Computed values

A freestanding 0.4 nm (0001) film of Co (P63/mmc, No. 194) ([1-100] transport, 2 ML slab, 300 K) was studied in RPBE on rescaled PBEsol geometries (remark: not checked against measurements), where its Sharvin conductance per unit width with EF shifted by -0.2 eV equals 6.29 G₀/nm, its Sharvin conductance per unit width with EF shifted by -0.1 eV equals 6.72 G₀/nm, its Sharvin conductance per unit width with EF shifted by +0.1 eV equals 6.04 G₀/nm and its Sharvin conductance per unit width with EF shifted by +0.2 eV equals 5.76 G₀/nm. A freestanding 0.49 nm (100) film of Ni2Si (Pnma, No. 62) ([001] transport at 300 K, 12-atomic-layer slab with two Ni-terminated surfaces, each cleaved 0.63 Å above the underlying Ni layer) was studied in PBEsol on rescaled r2SCAN geometries (remark: not checked against measurements), where its Sharvin conductance per unit width with EF shifted by -0.2 eV equals 5.18 G₀/nm, its Sharvin conductance per unit width with EF shifted by -0.1 eV equals 4.31 G₀/nm, its Sharvin conductance per unit width with EF shifted by +0.1 eV equals 4.31 G₀/nm and its Sharvin conductance per unit width with EF shifted by +0.2 eV equals 4.31 G₀/nm. Within DFT (r2SCAN), a freestanding 1.17 nm (010) film of NiSi (Pnma, No. 62) ([001] transport, 7 ML slab, 300 K) (remark: not checked against measurements) is found to have a ballistic Landauer conductance per width of 6.73 G₀/nm, a ballistic conductance per unit area of 0.446 ×10¹⁵ S/m², a specific ballistic conductance (G/A) divided by its bulk value of 0.888 and a σ/σ_bulk (same constant τ) of 0.582. A freestanding 0.43 nm (0001) film of Ru (P63/mmc, No. 194) ([1-100] transport, 2 ML slab, 300 K) was studied in PBEsol + non-self-consistent spin-orbit coupling on rescaled r2SCAN geometries (remark: not checked against measurements), where its Sharvin conductance per unit width with EF shifted by -0.2 eV equals 9.66 G₀/nm, its Sharvin conductance per unit width with EF shifted by -0.1 eV equals 9.40 G₀/nm, its Sharvin conductance per unit width with EF shifted by +0.1 eV equals 9.08 G₀/nm and its Sharvin conductance per unit width with EF shifted by +0.2 eV equals 11.6 G₀/nm. A freestanding 3.99 nm (110) film of AlCo (Pm-3m, No. 221) ([1-10] transport, 20 ML slab, 300 K) was studied in DFT (PBEsol) (remark: not checked against measurements), where its ballistic Landauer conductance per width equals 19.3 G₀/nm, its ballistic conductance per unit area equals 0.374 ×10¹⁵ S/m², its specific ballistic conductance (G/A) divided by its bulk value equals 0.857 and its σ/σ_bulk (same constant τ) equals 0.711. Within DFT (r2SCAN), a freestanding 0.84 nm (100) film of PtSi (Pnma, No. 62) (12 atomic layers thick, terminated on each side by Si 0.96 Å above the next Pt plane before relaxation, current in the [001] direction at 300 K) (remark: not checked against measurements) is found to have a Sharvin conductance per unit width with EF shifted by -0.2 eV of 3.89 G₀/nm, a Sharvin conductance per unit width with EF shifted by -0.1 eV of 3.90 G₀/nm, a Sharvin conductance per unit width with EF shifted by +0.1 eV of 3.74 G₀/nm and a Sharvin conductance per unit width with EF shifted by +0.2 eV of 4.73 G₀/nm. A freestanding 1.8 nm (112) film of TaAs (I41md, No. 109) ([1-10] transport at 300 K, 16 atomic planes, top and bottom surfaces differ, upper one terminated by Ta) was studied in PBEsol on rescaled r2SCAN geometries (remark: not checked against measurements; functionals differ widely on its moments), where its Sharvin conductance per unit width with EF shifted by -0.2 eV equals 2.88 G₀/nm, its Sharvin conductance per unit width with EF shifted by -0.1 eV equals 4.35 G₀/nm, its Sharvin conductance per unit width with EF shifted by +0.1 eV equals 2.82 G₀/nm and its Sharvin conductance per unit width with EF shifted by +0.2 eV equals 3.23 G₀/nm. Within RPBE on rescaled r2SCAN geometries, a free-standing 4.95 nm thick (111) film of Cu (Fm-3m) (24 atomic layers, 300 K, current along [10-1]) (remark: not checked against measurements) is found to have a ballistic Landauer conductance per width of 72.3 G₀/nm, a ballistic conductance per unit area of 1.10 ×10¹⁵ S/m², a specific ballistic conductance (G/A) divided by its bulk value of 0.984 and a σ/σ_bulk (same constant τ) of 0.933. A free-standing 0.67 nm thick (110) film of Mo (Im-3m) (3 atomic layers, with 7.1 F atoms/nm² adsorbed in an ordered layer on the top face, 300 K, current along [1-1-1]) was studied in RPBE on rescaled r2SCAN geometries (remark: not checked against measurements), where its ballistic Landauer conductance per width equals 8.47 G₀/nm, its ballistic conductance per unit area equals 0.975 ×10¹⁵ S/m², its specific ballistic conductance (G/A) divided by its bulk value equals 0.798, its σ/σ_bulk (same constant τ) equals 0.538 and its G_bal/G_bal,clean along the same crystal direction equals 0.619. A free-standing 0.67 nm thick (111) film of Ir (Fm-3m) (3 atomic layers, with 7.8 O atoms/nm² adsorbed in an ordered layer on the top face, 300 K, current along [10-1]) was studied in RPBE on rescaled r2SCAN geometries (remark: not checked against measurements; functionals differ widely on its moments), where its Sharvin conductance per unit width with EF shifted by -0.2 eV equals 12.6 G₀/nm, its Sharvin conductance per unit width with EF shifted by -0.1 eV equals 12.9 G₀/nm, its Sharvin conductance per unit width with EF shifted by +0.1 eV equals 13.9 G₀/nm and its Sharvin conductance per unit width with EF shifted by +0.2 eV equals 11.3 G₀/nm. A freestanding 0.23 nm (100) film of ZrN (Fm-3m, No. 225) (1 monolayer, 300 K, transport along [011]) was studied in PBEsol on rescaled r2SCAN geometries (remark: not checked against measurements; a slightly lower magnetic state may exist), where its Sharvin conductance per unit width with EF shifted by -0.2 eV equals 3.53 G₀/nm, its Sharvin conductance per unit width with EF shifted by -0.1 eV equals 4.11 G₀/nm, its Sharvin conductance per unit width with EF shifted by +0.1 eV equals 5.02 G₀/nm and its Sharvin conductance per unit width with EF shifted by +0.2 eV equals 5.43 G₀/nm. Within PBEsol + non-self-consistent spin-orbit coupling on rescaled r2SCAN geometries, a freestanding 0.71 nm (10-10) film of Os (P63/mmc, No. 194) (6-atomic-layer slab, Os termination on both sides, each cut 0.79 Å above the adjacent layer, 300 K, current ∥ [0001]) (remark: not checked against measurements; functionals differ widely on its moments) is found to have a ballistic Landauer conductance per width of 10.8 G₀/nm, a ballistic conductance per unit area of 1.18 ×10¹⁵ S/m², a specific ballistic conductance (G/A) divided by its bulk value of 0.850 and a σ/σ_bulk (same constant τ) of 0.367. A freestanding 3.13 nm (100) film of AlRh (Pm-3m, No. 221) (thickness 21 atomic layers, two Al-terminated surfaces, T = 300 K, I ∥ [011]) was studied in RPBE on rescaled r2SCAN geometries (remark: not checked against measurements), where its ballistic Landauer conductance per width equals 19.9 G₀/nm, its ballistic conductance per unit area equals 0.488 ×10¹⁵ S/m², its specific ballistic conductance (G/A) divided by its bulk value equals 1.16, its σ/σ_bulk (same constant τ) equals 0.921 and its fraction of the ballistic conductance carried by the more conductive spin channel equals 50 %. A freestanding 2.94 nm (100) film of Pt (Fm-3m, No. 225) ([001] transport, 15 ML slab, 300 K) was studied in DFT (PBEsol) (remark: not checked against measurements), where its ballistic Landauer conductance per width equals 65.2 G₀/nm, its ballistic conductance per unit area equals 1.72 ×10¹⁵ S/m², its specific ballistic conductance (G/A) divided by its bulk value equals 0.786 and its σ/σ_bulk (same constant τ) equals 0.613. Within PBEsol + non-self-consistent spin-orbit coupling on rescaled r2SCAN geometries, a free-standing 1.76 nm thick (111) film of Rh (Fm-3m) (8 atomic layers, 300 K, current along [1-21]) (remark: not checked against measurements; the relaxation wasn't fully converged; functionals differ widely on its moments) is found to have a Sharvin conductance per unit width with EF shifted by -0.2 eV of 44.6 G₀/nm, a Sharvin conductance per unit width with EF shifted by -0.1 eV of 40.4 G₀/nm, a Sharvin conductance per unit width with EF shifted by +0.1 eV of 40.6 G₀/nm and a Sharvin conductance per unit width with EF shifted by +0.2 eV of 40.2 G₀/nm. A freestanding 1.74 nm (112) film of TaP (I41md, No. 109) ([1-10] transport at 300 K, 16 atomic planes, top and bottom surfaces differ, upper one terminated by Ta) was studied in PBEsol on rescaled r2SCAN geometries (remark: not checked against measurements; functionals differ widely on its moments), where its ballistic Landauer conductance per width equals 3.80 G₀/nm, its ballistic conductance per unit area equals 0.170 ×10¹⁵ S/m², its specific ballistic conductance (G/A) divided by its bulk value equals 3.14 and its σ/σ_bulk (same constant τ) equals 1.23.